Simulation summary

Calculations on C$_{Te}$ in α-antimony tritelluride (at the 6c position, 3 × Sb at ⟨d⟩ = 3.00 Å) with DFT-HSE06 yield a d$_{NN}$(C–Sb) at q = -2 of 2.12 Å and a displacement of C from the lattice site in charge state -2 of 0.83 Å.